Computed values

rev-vdW-DF2 predicts that adsorbed SiH3SiHSiH3 on the Si-terminated CoSi2(111) slab with a preadsorbed acac coverage of 3.4 nm⁻² (1.49 nm² cell, acac: acetylacetonate) (remark: the surface itself rearranges; the layer rearranges into a higher form than its reference, and a lower one may exist; the layer has a lower arrangement that the search missed) has a shortest interfacial Si–Co bond, adsorbate Si to surface Co of 2.27 Å, a shortest bond between an Si atom of the adsorbate and an Si atom of the surface of 2.60 Å, a maximum Si-H bond length within the adsorbate of 1.52 Å and a d(Si–Si) in the adsorbate of 2.36 Å.
rev-vdW-DF2 gives SiH3CH3(ads) on (Co,Si)-terminated CoSi(100) with preadsorbed Co (20.5 nm⁻²) (1.17 nm² cell) (remark: a pose with a barely broken bond is lower; an adsorbed state may be short-lived; it may split as it lands) a shortest interfacial Si–Co bond, adsorbate Si to surface Co of 2.30 Å, a shortest interfacial H–Co bond, adsorbate H to surface Co of 1.54 Å, an intramolecular C–H bond length of the adsorbed species of 1.10 Å, an intramolecular C–Si bond length of the adsorbed species of 1.88 Å and a maximum Si-H bond length within the adsorbate of 1.77 Å.